* Si, substitutional Zn dopant (Zn_Si), charge -1, spin 1/2, about Cs symmetry, nucleus: Si with 4 Si at 2.36 Å, 7.73 Å from the atom with the most spin, mean of 2 alike: HSE06 hybrid DFT (remark: the isotropic part lacks core polarization) ²⁹Si Fermi contact term -5.43 MHz, ²⁹Si dipolar hyperfine coupling T (A∥ = a_iso + 2T) -1.72 MHz
* alpha-quartz SiO2, defect pair of N incorporated on the O sublattice and Sn incorporated on the Si sublattice (N_O–Sn_Si), charge 0, spin 1/2, about C1 symmetry, nucleus: Si with 3 O at 1.60 to 1.62 Å and 1 N at 1.71 Å, 1.71 Å from the atom with the most spin: DD-PBE0 on HSE06 geometries (remark: the isotropic part lacks core polarization) ²⁹Si Fermi contact term 40.9 MHz, ²⁹Si dipolar hyperfine coupling T (A∥ = a_iso + 2T) 0.68 MHz
* β-Si3N4, Fe incorporated on the Si sublattice (Fe_Si), charge 0, spin 2, about Cs symmetry, nucleus: Si with 4 N at 1.73 to 1.74 Å, 3.02 Å from the atom with the most spin: HSE06 hybrid DFT (remark: the ground state is unsure; the isotropic part lacks core polarization) ²⁹Si Fermi contact term -2.77 MHz, ²⁹Si dipolar hyperfine coupling T (A∥ = a_iso + 2T) -0.69 MHz
* 4H-SiC (No. 186), C vacancy (V_C), 4H polytype, charge -1, spin 1/2, on the quasi-cubic site of C, about Cs symmetry, nucleus: Si with 3 C at 1.95 to 2.07 Å and 1 Si at 2.55 Å, 2.77 Å from the atom with the most spin: r2SCAN on HSE06 geometries (remark: rough, as it's sensitive to the k-mesh; the isotropic part lacks core polarization) ²⁹Si Fermi contact term 19.7 MHz, ²⁹Si dipolar hyperfine coupling T (A∥ = a_iso + 2T) -4.31 MHz